DFT results

When a defect pair of a missing O atom and a H interstitial defect in zircon (ZrSiO₄) (net charge -1 e) is calculated with DFT (r2SCAN) (remark: such values missed their lab check), the initial-state shift in O 1s core-electron binding energy (ΔCEBE) from its perfect-crystal value, for a single atom 3.0 Å from the defect center is -0.21 eV, the initial-state shift in O 1s core-electron binding energy (ΔCEBE) from its perfect-crystal value, for a single atom 3.1 Å from the defect center is -0.32 eV, the initial-state O 1s BE shift vs. pristine bulk (one atom at 3.3 Å from the defect center, lower-valued of 2 distinct environments there) is -0.52 eV, the average initial-state O 1s core-level shift (CLS, binding-energy scale) from pristine bulk for 2 atoms in the shell 3.3 Å from the defect center, higher in value of the shell's 2 environments is -0.35 eV, the initial-state shift in O 1s core-electron binding energy (ΔCEBE) from its perfect-crystal value, for a single atom 3.9 Å from the defect center is -0.59 eV and the initial-state shift in O 1s core-electron binding energy (ΔCEBE) from its perfect-crystal value, for a single atom 4.1 Å from the defect center is -0.67 eV.